Simulation summary

## 3C-SiC, Au-for-Si substitution (AuSi), 3C polytype, charge +1, spin 1, about C1 symmetry, nucleus: C with 4 Si at 1.88 to 1.89 Å, 2.92 Å from the atom with the most spin, mean of 3 alike
r²SCAN on HSE06 geometries results
remark: the ground state is unsure
net spin on the atom (in its Voronoi cell): 0.037 electrons

## β-Si3N4, Cd-for-Si substitution (CdSi), charge -1, spin 1/2, about Cs symmetry, nucleus: Cd with 4 N at 2.04 to 2.14 Å, part of the defect, 2.14 Å from the atom with the most spin
r²SCAN on HSE06 geometries results
net spin on the atom (in its Voronoi cell): 0.009 electrons

## baddeleyite-type HfO2, Nb–Al defect pair (NbHf–AlHf), charge +1, spin 1/2, about C1 symmetry, nucleus: Hf with 7 O at 2.03 to 2.28 Å, 2.28 Å from the atom with the most spin
DD-PBE0 on HSE06 geometries results
remark: a lower, rearranged state exists
net spin on the atom (in its Voronoi cell): -0.011 electrons

## InP, H–Si defect pair (H_i–Si_In), charge +1, spin 1/2, about C3v symmetry, nucleus: P with 4 In at 2.55 to 2.56 Å, 8.67 Å from the atom with the most spin, mean of 3 alike
HSE06 results
remark: this charge is never the stable one
net spin on the atom (in its Voronoi cell): 0.014 electrons
net s spin on the atom (in its PAW sphere): 0.001 electrons
net p spin on the atom (in its PAW sphere): 0.007 electrons

## AlN, Ti–Sc defect pair (TiAl–ScAl), charge 0, spin 1/2, about Cs symmetry, nucleus: Al with 4 N at 1.88 to 1.91 Å, 3.02 Å from the atom with the most spin
DD-PBE0 on HSE06 geometries results
net spin on the atom (in its Voronoi cell): 0.007 electrons

## GaP, Pt-for-Ga substitution (PtGa), charge -2, spin 1/2, about Cs symmetry, nucleus: P with 4 Ga at 2.35 to 2.38 Å, 5.88 Å from the atom with the most spin
PBEsol on HSE06 geometries results
net spin on the atom (in its Voronoi cell): 0.013 electrons

## tetragonal rutile SnO2, Cd-for-Sn substitution (CdSn), charge +1, spin 3/2, about C1 symmetry, nucleus: Sn with 6 O at 2.01 to 2.11 Å, 2.11 Å from the atom with the most spin, mean of 2 alike
PBEsol on HSE06 geometries results
remark: another electronic state than HSE06's
net spin on the atom (in its Voronoi cell): -0.004 electrons

## GaAs, vacancy–Ga defect pair (VAs–GaAs), charge +2, spin 1/2, about Cs symmetry, nucleus: As with 4 Ga at 2.43 to 2.46 Å, 4.02 Å from the atom with the most spin, mean of 2 alike
HSE06 results
remark: probably depends on the cell's size
net spin on the atom (in its Voronoi cell): 0.022 electrons
net p spin on the atom (in its PAW sphere): 0.012 electrons
net d spin on the atom (in its PAW sphere): 0.001 electrons

## sapphire (Al2O3), Y–Ga defect pair (YAl–GaAl), charge -1, spin 1/2, about C1 symmetry, nucleus: Y with 6 O at 2.03 to 2.34 Å, part of the defect, 2.75 Å from the atom with the most spin
HSE06 results
remark: this charge is never the stable one
net spin on the atom (in its Voronoi cell): 0.070 electrons
net s spin on the atom (in its PAW sphere): 0.005 electrons
net p spin on the atom (in its PAW sphere): 0.014 electrons
net d spin on the atom (in its PAW sphere): 0.065 electrons
net f spin on the atom (in its PAW sphere): 0.009 electrons

## diamond cubic Si in Fd-3m, S on Si's site next to interstitial N, charge 0, spin 1/2, about Cs symmetry, nucleus: Si with 1 N at 1.77 Å and 3 Si at 2.24 to 2.34 Å, 4.38 Å from the atom with the most spin
HSE06 results
remark: the cell is far too small for this state
net spin on the atom (in its Voronoi cell): 0.013 electrons
net s spin on the atom (in its PAW sphere): 0.005 electrons
net p spin on the atom (in its PAW sphere): 0.003 electrons

## HfSiO4 in I41/amd, Si on Hf's site next to Y on Hf's site, charge -2, spin 1/2, about C1 symmetry, nucleus: Hf with 8 O at 2.03 to 2.31 Å, 3.45 Å from the atom with the most spin
HSE06 results
net spin on the atom (in its Voronoi cell): 0.001 electrons
net d spin on the atom (in its PAW sphere): 0.001 electrons

## α-quartz SiO2, Sn–S defect pair (SnSi–SO), charge +1, spin 1/2, about C1 symmetry, nucleus: Sn with 3 O at 1.88 to 1.91 Å and 1 S at 2.45 Å, part of the defect, 2.45 Å from the atom with the most spin
DD-PBE0 on HSE06 geometries results
net spin on the atom (in its Voronoi cell): -0.005 electrons

## ordered Hf0.5Zr0.5O2 in Pc, No. 7, Ti–F defect pair (TiHf–FO), polar orthorhombic phase, Hf and Zr in alternate (001) planes, charge +2, spin 1/2, on the O site with 1 Hf and 2 Zr at a mean 2.11 Å, about C1 symmetry, nucleus: Hf with 7 O at 2.11 to 2.22 Å, 2.16 Å from the atom with the most spin
HSE06 results
net spin on the atom (in its Voronoi cell): -0.007 electrons
net p spin on the atom (in its PAW sphere): -0.001 electrons
net d spin on the atom (in its PAW sphere): -0.006 electrons

## rutile TiO2 in P42/mnm, Mo on Ti's site, charge 0, spin 1, about C2h symmetry, nucleus: Mo with 6 O at 1.97 to 2.05 Å, part of the defect and with the most spin
HSE06 results
net spin on the atom (in its Voronoi cell): 1.507 electrons
net s spin on the atom (in its PAW sphere): 0.007 electrons
net p spin on the atom (in its PAW sphere): -0.001 electrons
net d spin on the atom (in its PAW sphere): 1.396 electrons
net f spin on the atom (in its PAW sphere): 0.002 electrons

## m-ZrO2, O–Nb defect pair (O_i–Nb_Zr), charge -2, spin 1/2, about C1 symmetry, nucleus: Zr with 8 O at 2.08 to 2.52 Å, 3.39 Å from the atom with the most spin
DD-PBE0 on HSE06 geometries results
net spin on the atom (in its Voronoi cell): 0.005 electrons

## wurtzite GaN in P63mc, Sc on Ga's site next to interstitial N, charge +1, spin 1, about Cs symmetry, nucleus: Sc with 6 N at 2.03 to 2.64 Å, part of the defect, 2.12 Å from the atom with the most spin
PBEsol on HSE06 geometries results
net spin on the atom (in its Voronoi cell): 0.078 electrons

## zinc-blende SiGe in F-43m, Zn on Si's site, an ordered alloy, charge -1, spin 1/2, about Cs symmetry, nucleus: Si with 4 Ge at 2.40 to 2.41 Å, 6.05 Å from the atom with the most spin, mean of 2 alike
DD-PBE0 on HSE06 geometries results
remark: probably depends on the cell's size
net spin on the atom (in its Voronoi cell): 0.027 electrons